Simulation summary

Si substituting for Co at the coincidence interface of B20 CoSi(001) with Ru(0001), one antisite atom per 0.96 nm², matched at 5:15 surface cells, rotated by 11.6°, Ru strained by 2.5% and -1.4% by r2SCAN meta-GGA (remark: not checked against measurements; an idealized interface, with no sites tried inside the Ru; the host has moments that may be an artifact; the interface was relaxed in a higher electronic state; the conductor would break within itself first) -> ΔE_seg (free surface) for an antisite atom moving from a bulk CoSi substitutional site onto the CoSi fracture surface, negative if bound -2.50 eV
the reactant complex of the gas-phase addition MoO2Cl2 + HCHO → Mo(HCOO)(OH)Cl2, singlet by ωB97X-D3(BJ) -> entropy relative to the separated reactants at 298 K and 1 bar -144.9 J/(mol K), r_Mo–O (extra reactant–reactant bond) 2.56 angstrom, Mo-O Mayer bond order (extra bond between the reactants) 0.19, Hirshfeld group charge Q of the atoms originating from the first reactant -0.14 e
low-density amorphous InGaZnO₄ (4.75 g/cm³), Zn atom (bonded to 3 O; 2.67 Å from the defect) at interstitial H (charge -1; as a hydroxyl; nearest metals Ga at 2.4 Å, Zn at 2.7 Å, In at 2.7 Å, In at 2.9 Å and Ga at 2.9 Å) by r2SCAN meta-GGA (remark: not checked against measurements; a learned potential made the glass; it may ionize in a larger cell; metals trap two of the electrons, and in HSE06 such forms are almost never as stable as charge +1; without the cell's charged background, about 0.2 eV higher per unit of positive charge; with the core hole its sign may differ) -> Zn 1s XPS binding energy shift (initial-state approximation) referenced to the mean of all Zn sites in the defect-free film 0.23 eV, Zn 1s binding energy shift in the initial-state approximation, relative to the same atom without the defect -0.28 eV
a free-standing (101) film of 8 cation layers cut from polar orthorhombic (Pca21) ZrO2, polar axis c, with 1 × (F⁻ added on the positive face and H⁺ added on the negative face) per 37 Å² cell by r2SCAN+rVV10 (remark: not checked against measurements) -> deviation of the cation interplanar spacing d_7,8 from its bulk value (planes indexed from the surface with positive polarization charge) -10.4 %
reaction of HF with SiF₂(OH)₂ in water to give H₂O and SiF₃(OH), 1 M undissociated species in pure water, implicit solvent only by r2SCAN-D4/SMD//B3LYP-D4 (remark: checked against only a few measurements; the continuum hydrates HF too weakly) -> ΔG of reaction (25 °C) -22.8 kJ mol⁻¹
organosilicate glass (SiCOH) with CH3/Si = 1/3 (Si₃₀C₁₀O₅₅H₃₀ model), reaction Si-CH3 + NH3 → Si-NH2 + CH4 of one molecule with one Si-CH3 bond, one site picked for a low-lying TS, d(Si–C) = 1.84 Å, attacked Si bound to 3 O + 1 C, leaving C to 3 H + 1 Si, ∠Si–C–X = 107°, 113°, 114° by transition-state theory on r2SCAN+rVV10 (remark: not checked against measurements; the glass is a bond-switching model; may be several orders of magnitude too high; no tunnelling or back reaction) -> log10 of the reaction rate constant k in s⁻¹ at 25 °C, starting from the molecular precursor state beside the bond -17.8, log10(r/s⁻¹) for the per-bond rate r at 25 °C and an equilibrium gas pressure of 1 bar -24.9
amorphous In-Ga oxide (In:Ga = 1:2), O atom (bonded to 2 In and 2 Ga at 1.96 to 2.26 Å), defect-free, quenched sample 1 by r2SCAN with semicore states (remark: such values missed their lab check; a learned potential made the glass) -> ¹⁷O quadrupolar coupling constant C_Q 1.19 MHz
a Ga dangling bond (backed by three N) with Si in place of the Ga near the interface of Si3N4 on the polar faces of GaN, 0.6 Å into the GaN from interface 1, the Ga face, (0001), of GaN against Si3N4 by r2SCAN meta-GGA (remark: one site in one model; shallow levels aren't counted; the defect moves or rebonds away from this site; a nearby site is lower; its depth differs with its charge) -> energetically favoured charge state with E_F at the top of the GaN valence band 2 e, thermodynamically stable charge state at E_F = E_CBM in GaN 0.00 e